DFT results

At the optB88-vdW level, ordered Cd$_{0.5}$Hg$_{0.5}$S (I$\bar{4}$2d) shows a volume of 26.5 Å³ per atom. At the GFN1-xTB (tight binding) level, ordered W$_{0.75}$Mo$_{0.25}$Se$_2$ (P$\bar{6}$m2) ((0001) in-plane biaxial strain of -2.4%) (remark: doubtful: it relaxed to a cell whose proportions differ from the given one's by over 8%) shows a volume of 18.3 Å³ per atom. At the HSE06 level, RuRh2In3 (P4/mmm) shows a calculated band gap of 0.00 eV. According to HSE06, Zr$_2$ZnN (R$\bar{3}$m) has a lowest optical phonon at the zone centre (negative if imaginary) of 122.3 cm⁻¹. At the r2SCAN level, Ag6AsPS8 (Pm) shows a hole mass (harmonic mean over directions) of 0.924 m_e and an energy of mixing from Ag3PS4 and Ag3AsS4 in the Pmn21 structure of 0.912 meV/atom. At the SevenNet-0 (machine-learned potential) level, TiNH (F-43m) (on the lattice of ZrNH) shows a lowest optical phonon at the zone centre (negative if imaginary) of -343.3 cm⁻¹. At the PBEsol level, TaNb$_2$W$_2$Mo (Cmmm) shows a lowest optical phonon at the zone centre (negative if imaginary) of 62.84 cm⁻¹, an electron-phonon coupling constant λ of 0.295 and an electrons' mean free path at 300 K of 13.57 nm. According to PBEsol, ordered In$_{0.8}$Ga$_{0.2}$As$_{0.2}$Sb$_{0.8}$ (Imm2) ((001) in-plane biaxial strain of +1.2%) has a volume of 32.4 Å³ per atom. At the PBEsol level, ZrRhPdAu (Pmmm) shows a lowest optical phonon at the zone centre (negative if imaginary) of 121.2 cm⁻¹. According to r2SCAN, Au$_3$B$_2$ (R$\bar{3}$c) has a formation energy of 0.55 eV per atom. According to r²SCAN+SOC, Mo$_2$BGe (P6$_3$/mmc) has a volume of 13.5 Å³ per atom. According to HSE06, Mg$_3$Sc$_2$Rh (P4/mmm) has a calculated band gap of 0.00 eV. At the PBEsol+D3(BJ) level, Ge$_4$SF$_6$ (R3) (at a pressure of 3 GPa) shows a calculated band gap of 2.64 eV. At the r²SCAN+D3(BJ) level, NbMo$_3$Se$_8$ (P$\bar{6}$m2) (remark: without LO-TO splitting) shows a highest zone-center phonon of 349 cm⁻¹. At the WC level, TiMo$_2$Pt$_2$Al$_3$ (P4mm) shows a density of states within about 0.2 eV of the Fermi level of 0.553 states/eV per atom. At the MS2 level, CaZn$_2$GaAl (Imm2) shows a density of states within about 0.2 eV of the Fermi level of 0.358 states/eV per atom. At the r²SCAN+D4 level, CdIn$_2$SiO$_6$ (R3) shows a static dielectric constant of 13.4. At the r2SCAN level, Au2AgCuIn2 (P-4m2) shows a lattice constant a of 4.214 Å, a lattice constant c of 7.091 Å, a density of 10.48 g/cm³ and a mean distance to the nearest neighbour of 2.736 Å. At the HISS level, CuNi$_4$Zn$_5$ (P4/mmm) shows a density of states within about 0.2 eV of the Fermi level of 0.226 states/eV per atom. According to r2SCAN, Fe3Sn2Pb (P-6m2) has a lattice constant a of 5.359 Å, a lattice constant c of 4.622 Å, a density of 8.845 g/cm³ and a mean distance to the nearest neighbour of 2.665 Å. According to BLYP, ordered Al$_{0.75}$In$_{0.25}$As (P$\bar{4}$3m) (at a pressure of 1.5 GPa) has a lowest optical phonon at the zone centre (negative if imaginary) of 73.89 cm⁻¹ and a birefringence (extraordinary less ordinary index) of 0.000. According to r2SCAN, Zr2TiAu (P4/mmm) (-1.6% biaxial strain in the (100) plane) has a volume of 19.7 Å³ per atom. According to PET-OMat-S (machine-learned potential), B4P2AsSb (P-4m2) has a bulk modulus of 130 GPa. At the PET-OMat-S (machine-learned potential) level, ordered In$_{0.25}$Al$_{0.75}$Sb$_{0.25}$As$_{0.75}$ (P3m1) ((10$\bar{1}$0) in-plane biaxial strain of -1.5%) shows a lowest optical phonon at the zone centre (negative if imaginary) of 33.24 cm⁻¹.